First-principles data

At the HSE06 level, a La_Ca center in orthorhombic MgCaBaAsP in Cmc2₁ (remark: further charges may be stable) shows a (+1/0) charge transition level above the VBM of 1.29 eV and a (+1/0) charge transition level below the CBM of 0.02 eV. At the HSE06 level, a Sᵢ center in orthorhombic ordered MgTe₀.₇₅S₀.₂₅ in Pmn2₁ shows a (+1/0) charge transition level above the VBM of 0.57 eV, a (+1/0) charge transition level below the CBM of 2.76 eV, a (0/−2) charge transition level above the VBM of 2.14 eV and a (0/−2) charge transition level below the CBM of 1.20 eV. At the r2SCAN level, the (010) surface of Sr2InAl3 in Cm (ending in Sr2InAl3 over Sr2InAl3) shows a work function Φ of 3.4 eV. At the r2SCAN level, tetragonal ordered Ba₀.₅Ca₁.₅Zn(100) surface in P4mm (top layer half a plane of Ca₂Zn, then BaCaZn) shows a specific surface energy of 0.7 J/m². At the r2SCAN level, tetragonal NiZrP₂(112) surface in P4/nmm (top layer P, then Zr) shows a work function Φ of 4.4 eV. At the HSE06 level, the (C_Si + V_Si) complex in 4H-carborundum (remark: C_Si–v_Si can rearrange into a lower defect; another spin is within 0.1 eV) shows a total magnetic moment in charge state 0 of 0 μ_B, a total magnetic moment in charge state -1 of 3 μ_B and a total magnetic moment in charge state -2 of 2 μ_B. At the r2SCAN with HSE06 band edges level, a Hᵢ center in orthorhombic BiAgSCl₂ in Cmcm (at the defect's most favorable μ limit) shows a formation energy at the VBM for charge state +1 of 0.19 eV, a formation energy at the VBM for charge state 0 of 1.63 eV and a formation energy at the VBM for charge state -1 of 3.30 eV. According to HSE06, the (Y_Ca + V_Ca) complex in fluorite calcium difluoride (remark: the host may rearrange around Y_Ca–v_Ca(+1)) has a total magnetic moment in charge state +1 of 0 μ_B. At the r2SCAN level, interstitial F next to interstitial H in monoclinic HfO2 in P21/c (remark: F_i–H_i can rearrange into a lower defect) shows a (+1/0) charge transition level above the VBM of 0.32 eV and a (0/−2) charge transition level above the VBM of 3.63 eV. According to r2SCAN with HSE06 band edges, Rh vacancy in RhGeTe in Pbca has a number of unpaired electrons (q = +1) of 0.00 and a number of unpaired electrons (q = 0) of 1. At the HSE06 on a learned potential's paths level, O vacancy hopping in Rh2O3(II)-type indium sesquioxide (ion charge: -2, path: the easiest) shows a migration barrier Em of 0.85 eV. According to r2SCAN, a dilute O_N center in hexagonal Ti₃GaN₂ in P6₃/mmc has a solution energy at the solubility limit of 0.31 eV and a volume difference relative to the pure host of -0.6 Å³ per solute atom.